First-principles data

SbInSe2Te [No. 160]; PBE+D3(BJ) (remark: without LO-TO splitting); highest optical phonon frequency at Γ: 186 cm⁻¹
La2MgP2Te [No. 187]; PBE; electron effective mass m*: 0.83 m₀
ordered MoS1.25Se0.75 [No. 156]; LDA (remark: doubtful: the gap is so narrow that the bands may be crossed or inverted); calculated band-gap energy: 0.10 eV
InSc2YN4 [No. 160]; PBE; frequency of the lowest Γ-point optical mode (negative values denote imaginary frequencies): 94.00 cm⁻¹; mean electronic dielectric constant ε_∞: 9.811; directionally averaged long-wavelength refractive index: 3.132
VTaO4 [No. 14]; LAK; volume per atom: 11.4 Å^3/atom
Mg2SO [No. 123], -0.5% biaxial strain in the (001) plane; BLYP; ΔE vs. the undeformed cell: 0.280 meV/atom; mean biaxial stress (tension positive): -0.978 GPa
AlGa5N6 [No. 156]; PBE (remark: doubtful: it includes the strain energy of another functional's geometry); formation energy per atom: -0.52 eV atom⁻¹
cobalt monoantimonide [No. 194], on the lattice of CoAs; r²SCAN; DOS within ~0.2 eV of E_F: 0.430 states/eV per atom; mean magnitude of the group velocity on the Fermi surface: 6.958 10⁵ m/s; largest single-site spin moment (m_max): 0.000 Bohr magnetons
SnSi2 [No. 119], on the lattice of GeSi2; PBEsol; incompressibility: 134 GPa
ordered AlSe0.5S0.5 [No. 31], +1% uniaxial strain along [001]; SCAN; calculated lowest direct band-gap energy E_dir: 2.047 eV
Y3InN4 [R-3m], -2.4% uniaxial strain along [0001]; r²SCAN; volume per atom: 13.9 Å^3/atom
ZnIr4Zr [No. 216]; LDA; mass per unit volume: 16.29 g/cm³; average nearest-neighbor distance: 2.694 Å; lattice parameter along the a axis: 7.226 Å; average distance from the Zn site to its 16 nearest neighbors: 3.028 Å